DFT results

| crystal | method | d_TS(Mo-N), breaking bond [Å] | modulus of the imaginary harmonic frequency of the transition structure on a rigid slab [cm^-1] | transition-state net Bader charge of the adsorbate [e] | ZPE correction to E_a,fwd [eV] |
|---|---|---|---|---|---|
| Mo(NH)(OH)Cl2* → Mo(OH)Cl2* + NH* on the Mo/N-terminated β-Mo2N(001) surface | rev-vdW-DF2 | 2.75 | 90 | -1.64 | -0.03 |
| reaction Mo((CH3)3CN)2(N(CH3)2)2* → Mo((CH3)3CN)2(N(CH3)2)* + N(CH3)2* on Mo(110) | rev-vdW-DF2 | 2.81 | 241 | -1.68 | -0.03 |